Compound & Symmetry & System & Method & Remark & E_surf [J m⁻²] & experimental value \\
\hline
ZrTi₃O₈ (010) surface & Cmmm, no. 65 & film 10.0 angstroms in thickness & MACE-MPA-0 (machine-learned potential) & - & 0.65 & - \\
Hg₃S₂Se (010) surface & Cm, no. 8 & film 6.3 angstroms in thickness & PBEsol & - & 0.25 & - \\
rocksalt BaSe (001) surface & - & film 16.7 angstroms in thickness & r²SCAN & - & 0.34 & - \\
ferroelectric LiNbO₃ (11-20) surface & R3c, no. 161 & film 7.7 angstroms in thickness & PBE & doubtful: it includes the strain energy of another functional's geometry & 1.04 & - \\
HfZrAu4 & C2/m & (100) surface, 17.4 Å film & PET-OMAD-S (machine-learned potential) & - & 1.63 & - \\
TiGaSb (100) surface & Fdd2, no. 43 & film 6.6 angstroms in thickness & PBEsol & - & 1.42 & - \\
orthorhombic MnP & Pnma & (001) surface, 5.8 Å film & PBE & - & 1.95 & - \\
Ag (111) surface & - & film 4.8 angstroms in thickness & PBE & - & 0.72 & Ag (Fm-3m): mean surface energy 1.14 J/m² (crystal-vapour) \\